Computed values

Cl/Al(111) with 3.6 Cl atoms nm⁻² adsorbed on the originally clean surface (in-plane supercell area: 0.83 nm2) was studied in r2SCAN+rVV10 (remark: a rebuilt layer, which a real surface needn't reach), where its mean Bader charge per added chlorine atom bonded to 2 Al equals -0.88 e and its ⟨d(Cl–Al)⟩ for added Cl bonded to 2 Al equals 2.390 angstrom.
Within r2SCAN+rVV10, AlN(10-10), with one OH on each top Al and one H on each top N, after adsorbing 2.2 HF per nm² (in-plane supercell area: 0.93 nm2) (remark: a rebuilt layer, which a real surface needn't reach; the starting surface has a lower form) is found to have a mean Bader charge per added hydrogen atom bonded to 1 N of 0.40 e and a ⟨d(H–N)⟩ for added H bonded to 1 N of 1.016 angstrom.